the aqueous cleavage of the Si-N bond of Si(NH2)3-N(SiH3)2 (a cluster model of silicon nitride) by H2O2 (keeping its O-O bond), 3 further explicit waters, etchant at 1 mol/L, an alternative to the lowest path found, associative path by ωB97M-V/SMD//B3LYP-D4 (remark: this method missed its lab check; ωB97M-V's Si-N barriers are far below those from measured etch rates) -> activation free energy at 25 °C (largest rise from the reactants or any earlier minimum) 81.0 kJ/mol
aqueous cleavage of the Si-O bond of Si(OSi(OH)3)2F-OSi(OH)3 (a cluster model of SiO2) by OH⁻, with 3 extra explicit water molecules and 1 M etchant, via an associative route other than the lowest route identified by LC-ωPBE-D3(BJ)/SMD//B3LYP-D4 (remark: this method missed its lab check) -> activation free energy at 25 °C (largest rise from the reactants or any earlier minimum) 54.2 kJ/mol
the aqueous cleavage of the Si-H bond of SiF3-H by F⁻ with NH4⁺, 3 further explicit waters, etchant at 1 mol/L, its parts already together, associative path by LC-ωPBE-D3(BJ)/SMD//B3LYP-D4 (remark: this method missed its lab check) -> activation free energy at 25 °C (largest rise from the reactants or any earlier minimum) 61.7 kJ/mol, per-bond log10 TST rate (rate in s⁻¹) for 1 M preassociated etchant at T = 25 °C 2.0
Si(OH)2F-CH2SiH3 Si-C bond oxidation by peracetic acid (PAA) in water, cluster model of SiC or SiCO, 3 extra explicit H2O, [etchant] = 1 M, multistep oxidation pathway by ωB97M-V/SMD//B3LYP-D4 (remark: this method missed its lab check; probably too high, as this functional overestimates saddles with a long O-O bond) -> activation free energy at 25 °C (largest rise from the reactants or any earlier minimum) 151.2 kJ/mol, log10 of the pseudo-first-order Eyring rate constant per bond in s⁻¹ at 25 °C and 1 mol/L etchant -13.7, log_10 of the second-order transition-state theory rate constant per bond in M⁻¹ s⁻¹ (25 °C, dilute limit) -13.7
aqueous Hf-O scission with H2SO4 as the etching species (Hf(OH)3-OHf(OH)3 cluster for HfO2), alternative to the lowest reaction path found, bond from metal to entering group formed first, 3 extra explicit waters, c(etchant) = 1 mol/L, etchant fragments already together by ωB97M-V/SMD//B3LYP-D4 (remark: this method missed its lab check; the metal has fewer neighbors than in many solids, so may react far more easily than its film; the metal may hold too few waters; ωB97M-V's barriers on metals are below measured ones; forms with a further bridge, which can be much lower, were left out) -> activation free energy at 25 °C (largest rise from the reactants or any earlier minimum) 61.8 kJ/mol
Ge–Si bond oxidation in Ge(SiH3)(OH)F-SiH3 (SiGe cluster model) by aqueous H2O2, 3 extra explicit H2O, [etchant] = 1 M, multistep oxidation pathway by LC-ωPBE-D3(BJ)/SMD//B3LYP-D4 (remark: this method missed its lab check; rough, as its top isn't a saddle; ωB97M-V's barriers for Ge and SiGe are far above those from measured etch rates) -> activation free energy at 25 °C (largest rise from the reactants or any earlier minimum) 107.3 kJ/mol, log10 of the pseudo-first-order Eyring rate constant per bond in s⁻¹ at 25 °C and 1 mol/L etchant -6.0
cleavage of the Zr–O bond by aqueous HF2⁻ in the Zr(OH)3-OZr(OH)3 cluster model of ZrO2, 2 additional explicit water molecules, 1 M etchant, alternative to the lowest pathway found, incoming group binds to the metal first by r²SCAN-D4/SMD//B3LYP-D4 (remark: this method missed its lab check; the metal has fewer neighbors than in many solids, so may react far more easily than its film; the metal may hold too few waters; ωB97M-V's barriers on metals are below measured ones; forms with a further bridge, which can be much lower, were left out) -> activation free energy at 25 °C (largest rise from the reactants or any earlier minimum) 59.0 kJ/mol
attack of H3PO4(aq) that breaks the Si–N bond of Si(OH)3-NHSiH3 (a cluster representing silicon nitride), 4 additional explicit water molecules, 1 M etchant, associative mechanism by r²SCAN-D4/SMD//B3LYP-D4 (remark: this method missed its lab check; ωB97M-V's Si-N barriers are far below those from measured etch rates) -> activation free energy at 25 °C (largest rise from the reactants or any earlier minimum) 35.8 kJ/mol, log10 of the pseudo-first-order Eyring rate constant per bond in s⁻¹ at 25 °C and 1 mol/L etchant 6.5